Computed values

Mg2CdZnS4 (P-42m, #111)
functional: r2SCAN+D3(BJ)-ATM
static dielectric constant: 7.4

Sc2Hf2O7 (C2/m, #12)
functional: PBEsol
static dielectric constant: 15.0

Sr2AuBiO6 (C2/m), +0.8% biaxial strain in the (010) plane
functional: PBEsol
static dielectric constant: 16.9

LiHfRhPb (F-43m, #216)
functional: PBEsol
static dielectric constant: 29.9